## Sc5Si2Sb2(1 0 0) (Cmce, orthorhombic)
r²SCAN results
surface energy: 0.7 J/m2

## Al2TiO5 (C2/m)
r²SCAN results
shear modulus: 76 GPa
Young's modulus: 194 GPa
measured: Al2TiO5 (Cmcm): Young's modulus 13 GPa

## MgSiP2 (Pna21, orthorhombic)
r²SCAN results
bulk modulus: 78 GPa

## Zr5InBi3 (P63/mcm, hexagonal)
r²SCAN results
bulk modulus: 103 GPa

## K2FeGeSi2O9 (P21/m)
r2SCAN+U results
density: 3.44 g/cm³
energy above competing phases: 84 meV/atom
states at Fermi level: 0.05 per eV per atom

## Zn4O(AsO4)2 (P21/c, monoclinic)
r²SCAN results
bulk modulus: 107 GPa

## PbP2O7 (P-1, triclinic)
r2SCAN+rVV10 results
formation energy: -2.0 eV/atom

## pyrochroite Mn(OH)2
r2SCAN+U+rVV10 results
computed band gap: 2.4 eV

## Na6Sr4TaSbO12 (F222, orthorhombic)
r²SCAN results
volume: 14 Å³/atom

## Y5Si3 (I4/mcm)
GGA-PBEsol results
magnetic moment: 0.0 μB/atom

## NaCaIr2O6 (Pmmn, orthorhombic)
r²SCAN results
volume: 11 Å³/atom

## Ni4In2RhSbO12 (R3)
r²SCAN results
remark: the magnetic order is undecided
largest atomic moment: 1.56 μB
magnetisation: 0.33 T
size of the spin polarisation at Fermi level: 100 %

## Cs2MgCl4 (Pnma, orthorhombic)
r2SCAN+rVV10 results
formation energy: -2.3 eV/atom

## Ni4GeSi (Pnma)
r²SCAN results
formation energy: -0.4 eV/atom

## Th2Pd6B (Fm-3m, cubic)
r²SCAN results
magnetic moment: 0.0 μB/atom

## CuIn2(AsF6)F8 (P-1)
HSE06+D3 results
largest atomic moment: 1.28 μB
magnetisation: 0.00 T
lead of parallel spins over the best other order: -135 meV per magnetic atom

## LiB3N (P-3m1, trigonal), neutral N monovacancy
r²SCAN results
change of the net moment by a vacancy: 1 μB

## La3Pt4 (R-3, rhombohedral), no spin
r²SCAN results
volume: 23 Å³/atom

## TlBa2ReO6 (C2/m, monoclinic)
r²SCAN results
density: 7.41 g/cm³
energy above competing phases: -17 meV/atom
cohesive energy: 5.36 eV/atom

## CaTiN2(0 0 1) (P4/nmm, tetragonal)
r²SCAN results
surface energy: 1.1 J/m2

## SiO(SO4) (P212121)
HSE results
computed band gap: 6.4 eV

## GdAlTiO5 (Pbam, orthorhombic)
r2SCAN+U results
formation energy: -3.6 eV/atom

## ordered Ta0.75Nb0.25O5As (P4, tetragonal)
r²SCAN results
formation energy: -2.2 eV/atom

## Zn8Sc3Ti10Ta3O40 (Pm)
r²SCAN results
density: 5.05 g/cm³
energy above competing phases: 41 meV/atom
cohesive energy: 6.17 eV/atom